Zr4Co3Rh (No. 166)
functional: r²SCAN
magnetic moment: 0.48 μB per atom